formula; system; theory; remark; result
an O vacancy with added 2 H near the interface of orthorhombic Hf0.5Zr0.5O2(100) on amorphous SiO2; 1.9 Å into the amorphous SiO2 from interface 1; HSE06 hybrid DFT; "one site in one model; this method missed its lab check"; Fermi-contact term A_iso for Zr-91, atom of highest spin density, q = +1 76.1 MHz
oxygen vacancy with incorporated fluorine near the interface between amorphous ZrO2 and the amorphous Al2O3 beneath it; 0.9 Å from interface 1 on the amorphous Al2O3 side; HSE06 hybrid DFT; "one site in one model; this method missed its lab check"; Fermi-contact term A_iso for Zr-91, atom of highest spin density, q = 0 46.7 MHz